Computed values

* SnNbF7 [P21/m], electrons as charge carriers: HSE06 + spin-orbit coupling (remark: The electrons are so heavy that they may hop rather than move in bands, which the calculation assumes) Seebeck coefficient (1e+18 cm⁻³ doping, 900 K) -847 uV/K, Seebeck coefficient (1e+19 cm⁻³ doping, 900 K) -649 uV/K, Seebeck coefficient (1e+20 cm⁻³ doping, 900 K) -450 uV/K, Seebeck coefficient (1e+21 cm⁻³ doping, 900 K) -251 uV/K